Simulation summary

monoclinic ordered ZnTe0.5S0.5 (Cm), Li substituting for Zn, Wyckoff site 2a, x = 0.74, y = 0, z = 0.2 by HSE → (0/−) acceptor level above the valence band 0.05 eV, (0/−) acceptor level below the conduction band 2.06 eV
rhombohedral samarium oxide fluoride, Sm self-interstitial by DD-RSH-CAM (remark: 4f levels left out) → (0/−) acceptor level above the valence band 6.74 eV, (0/−) acceptor level below the conduction band 1.26 eV
monoclinic Cu6S8Se4Sn3Zn3 (Cm), Cu monovacancy, Wyck. 4b, frac. coords. 0.16 0.25 0.33 by r2SCAN with HSE06 band edges → (0/−) acceptor level above the valence band 0.05 eV, (0/−) acceptor level below the conduction band 0.88 eV
pyrochlore lutetium stannate, O self-interstitial by HSE (remark: further charges may be stable) → (0/2−) transition level above the valence band 1.86 eV, (0/2−) transition level below the conduction band 2.56 eV
chalcopyrite-type zinc silicon diphosphide, O substituting for P by HSE → (+/−) transition level above the valence band 1.62 eV, (+/−) transition level below the conduction band 0.37 eV
monoclinic B2Ba2CaO6 (C2/m), F substituting for O, 4i position, fractional coordinates 0.28, 0, 0.18 by r2SCAN with HSE06 band edges → (+/−) transition level above the valence band 4.36 eV, (+/−) transition level below the conduction band 1.53 eV
rhombohedral O9Te4 (R-3), C substituting for O, 18f lattice site located at 0.03, 0.77, 0.55 by DD-RSH-CAM → (+/0) donor level above the valence band 3.11 eV, (+/0) donor level below the conduction band 1.34 eV
cubic ordered Hg0.25Cd0.75Te (P-43m), Li substituting for Hg by DD-RSH-CAM → (0/−) acceptor level above the valence band 0.04 eV, (0/−) acceptor level below the conduction band 1.40 eV